DFT-r2SCAN run on FrHgF4 (space group C2/c) finished: effective mass of electrons = 5.30 m₀
r²SCAN+rVV10 run on monoclinic PbGe3S4 (space group #6) finished: effective mass of electrons = 0.83 m₀
r²SCAN+rVV10 run on tetragonal Ba2NpSe2S2 (space group #139) finished: effective mass of electrons = 2.80 m₀
r²SCAN+rVV10 run on monoclinic Ac2NSBr (space group #12) finished: effective mass of electrons = 0.51 m₀
DFT-r2SCAN run on tetragonal CsNa2Hg2F7 (space group #139) finished: effective mass of electrons = 0.48 m₀
DFT-r2SCAN run on monoclinic Ca2CeHfN4 (space group #10) finished: effective mass of electrons = 0.59 m₀
r²SCAN+rVV10 run on tetragonal Pd2SBr2 (space group #141) finished: effective mass of electrons = 1.00 m₀
r²SCAN+rVV10 run on β-GaSe (space group #194) finished: effective mass of electrons = 0.33 m₀; vs experimental value: electron mass 1.6 m_e (hexagonal, along c)